Simulation summary

| Compound | Case | Theory | Remark | Result |
|---|---|---|---|---|
| amorphous form of In<sub>2</sub>O<sub>3</sub> | O atom (bonded to 4 In; 3.09 Å from the defect) at interstitial H (charge -1; as a hydroxyl; nearest metals In at 2.6 Å, In at 2.7 Å, In at 2.8 Å, In at 2.9 Å and In at 2.9 Å) | r2SCAN | such values missed their lab check; a learned potential made the glass; it may ionize in a larger cell; metals trap two of the electrons, and in HSE06 such forms are almost never as stable as charge +1; includes a lasting rearrangement of the glass | nuclear quadrupole coupling constant C_Q of ¹⁷O 3.42 MHz; asymmetry parameter η of the electric field gradient tensor 0.75 |
| InGaZnO<sub>4</sub> (amorphous, low density, 4.75 g/cm³) | O atom (bonded to 2 In and 1 Ga; 1.75 Å from the defect) at interstitial H (charge -1; as a hydroxyl; nearest metals Zn at 2.3 Å, Ga at 2.3 Å, In at 2.6 Å, In at 2.8 Å and In at 2.8 Å) | r2SCAN | such values missed their lab check; a learned potential made the glass; it may ionize in a larger cell; metals trap two of the electrons, and in HSE06 such forms are almost never as stable as charge +1; includes a lasting rearrangement of the glass | nuclear quadrupole coupling constant C_Q of ¹⁷O 4.24 MHz; asymmetry parameter η of the electric field gradient tensor 0.58 |
| amorphous 2:3:1 indium-gallium-zinc oxide | O atom (bonded to 2 In and 2 Ga at 1.91 to 2.36 Å), defect-free, quenched sample 2 | r2SCAN with semicore states | such values missed their lab check; a learned potential made the glass | nuclear quadrupole coupling constant C_Q of ¹⁷O 3.28 MHz |
| amorphous 1:1:2 indium-gallium-zinc oxide | O atom (bonded to 1 In and 2 Zn; 2.93 Å from the defect) at interstitial H (charge -1; as H on metal; nearest metals Zn at 1.7 Å, Zn at 1.7 Å, Zn at 2.7 Å, In at 2.9 Å and Zn at 3.0 Å) | LAK on r2SCAN geometries | such values missed their lab check; a learned potential made the glass; usually not the lowest form at this charge | nuclear quadrupole coupling constant C_Q of ¹⁷O 5.36 MHz |
| indium gallium oxide (amorphous, 1 In per 2 Ga) | O atom (bonded to 1 In and 2 Ga; 2.90 Å from the defect) at interstitial H (charge +1; as a hydroxyl; nearest metals Ga at 2.5 Å, In at 2.6 Å, In at 2.6 Å, In at 2.9 Å and In at 2.9 Å) | LAK on r2SCAN geometries | such values missed their lab check; a learned potential made the glass; includes a lasting rearrangement of the glass | nuclear quadrupole coupling constant C_Q of ¹⁷O 4.73 MHz |
| amorphous In-Ga-Zn oxide (In:Ga:Zn = 5:1:3) | O atom (bonded to 3 In and 1 Zn; 3.80 Å from the defect) at an O vacancy holding one H (charge +1; as H on metal; the missing O was bonded to 3 In and 1 Zn; nearest metals Zn at 1.6 Å, In at 2.1 Å, In at 2.6 Å, Zn at 3.0 Å and In at 3.0 Å) | HSE06 on r2SCAN geometries | such values missed their lab check; a learned potential made the glass | nuclear quadrupole coupling constant C_Q of ¹⁷O 2.75 MHz |
| indium zinc oxide (amorphous, 2 In per 1 Zn) | O atom (bonded to 5 In at 2.22 to 2.62 Å), defect-free, quenched sample 1 | r2SCAN with semicore states | such values missed their lab check; a learned potential made the glass | nuclear quadrupole coupling constant C_Q of ¹⁷O -1.03 MHz |
| amorphous 1:2:1 indium-gallium-zinc oxide | O atom (bonded to 3 Ga and 1 Zn at 1.92 to 2.21 Å), defect-free, quenched sample 1 | r2SCAN with semicore states | such values missed their lab check; a learned potential made the glass | nuclear quadrupole coupling constant C_Q of ¹⁷O 3.76 MHz |
| indium gallium oxide (amorphous, 1 In per 1 Ga) | O atom (bonded to 2 In and 1 Ga; to 3 In and 1 Ga without the defect; 2.73 Å from the defect) at interstitial H (charge -1; as H on metal; nearest metals In at 1.9 Å, In at 2.0 Å, Ga at 2.6 Å, In at 2.9 Å and Ga at 3.4 Å) | HSE06 on r2SCAN geometries | such values missed their lab check; a learned potential made the glass; usually not the lowest form at this charge; includes a lasting rearrangement of the glass | nuclear quadrupole coupling constant C_Q of ¹⁷O -3.05 MHz |
| amorphous 3:1:2 indium-gallium-zinc oxide | O atom (bonded to 2 In, 1 Ga and 1 Zn; 2.71 Å from the defect) at an O vacancy (charge +2; the missing O was bonded to 2 In and 1 Ga; nearest metals In at 2.2 Å, In at 2.5 Å, Ga at 3.0 Å, Ga at 3.1 Å and In at 3.3 Å) | LAK on r2SCAN geometries | such values missed their lab check; a learned potential made the glass; includes a lasting rearrangement of the glass | nuclear quadrupole coupling constant C_Q of ¹⁷O 2.82 MHz |
| amorphous 1:3:6 indium-gallium-zinc oxide | O atom (bonded to 2 Ga and 2 Zn at 1.88 to 2.19 Å), defect-free, quenched sample 3 | LAK on r2SCAN geometries | such values missed their lab check; a learned potential made the glass | nuclear quadrupole coupling constant C_Q of ¹⁷O 1.71 MHz |
| amorphous 2:1:1 indium-gallium-zinc oxide | O atom (bonded to 1 Ga and 3 Zn at 1.88 to 2.20 Å), defect-free, quenched sample 4 | r2SCAN | such values missed their lab check; a learned potential made the glass | nuclear quadrupole coupling constant C_Q of ¹⁷O 3.45 MHz; asymmetry parameter η of the electric field gradient tensor 0.87 |
| amorphous In-Ga-Zn oxide (In:Ga:Zn = 4:1:1) | O atom (bonded to 4 In at 2.10 to 2.24 Å), defect-free, quenched sample 2 | LAK on r2SCAN geometries | such values missed their lab check; a learned potential made the glass | nuclear quadrupole coupling constant C_Q of ¹⁷O -1.81 MHz |
| amorphous form of Ga<sub>2</sub>O<sub>3</sub> | O atom (bonded to 3 Ga; 3.29 Å from the defect) at interstitial H (charge -1; as H on metal; nearest metals Ga at 1.5 Å, Ga at 3.0 Å, Ga at 3.1 Å, Ga at 3.1 Å and Ga at 3.2 Å) | LAK on r2SCAN geometries | such values missed their lab check; a learned potential made the glass; usually not the lowest form at this charge | nuclear quadrupole coupling constant C_Q of ¹⁷O 5.59 MHz |
| amorphous 4:2:3 indium-gallium-zinc oxide | O atom (bonded to 1 In, 1 Ga and 1 Zn at 1.84 to 2.22 Å), defect-free, quenched sample 1 | r2SCAN with semicore states | such values missed their lab check; a learned potential made the glass | nuclear quadrupole coupling constant C_Q of ¹⁷O 5.84 MHz |
| indium zinc oxide (amorphous, 5 In per 1 Zn) | O atom (bonded to 3 In and 1 Zn; 3.20 Å from the defect) at an O vacancy holding two H (charge +2; as one H on metal and a hydroxyl; the missing O was bonded to 4 In and 1 Zn; nearest metals Zn at 2.0 Å, In at 2.3 Å, In at 2.6 Å, In at 2.7 Å and In at 2.8 Å) | r2SCAN | such values missed their lab check; a learned potential made the glass | nuclear quadrupole coupling constant C_Q of ¹⁷O -3.04 MHz; asymmetry parameter η of the electric field gradient tensor 0.67 |